DFT results

crystal	symmetry	functional	remark	net magnetic moment μ [μ_B/atom]
GdPdAuIn	F4̄3m	DFT (r2SCAN)	-	1.82
FeTi₂O₆	P4̄2₁m	r2SCAN+U	the magnetic order is undecided	0.44
RbBaNiO3	Cmce	r2SCAN+U	-	0.00
Cs₂NaTiBr₆	Fm3̄m	r2SCAN+rVV10	-	0.00
Ta₄CoP	P4/mcc	DFT (r2SCAN)	-	0.00
Mn₂PtAl₂	C2/m	r2SCAN+rVV10	-	0.00
Zn₂Ni₃GaO₈	R3m	DFT (r2SCAN)	-	0.21
C₄₂Bi₂O₃	P3	r2SCAN+rVV10	-	0.00
NaEuPO₄	P3m1	r2SCAN+rVV10	the magnetic order is undecided	1.00
Hf₆CoIn	P4mm	DFT (r2SCAN)	-	0.11
HoOCl	R-3m	r2SCAN+rVV10	4f moments left out	0.00
joséite-B (Bi₄Te₂S)	-	r2SCAN+D4	-	0.00
ZrTi₂Ru	P4/nmm	DFT (r2SCAN)	-	0.00
trigonal NdSc₃(BO₃)₄	R32	DFT-PBE	4f moments left out	0.00
HfNi₃Be₂	P6/mmm	DFT (r2SCAN)	-	0.00
Ca₄Cu₃ThO₁₂	Im3̄	DFT (r2SCAN)	-	0.00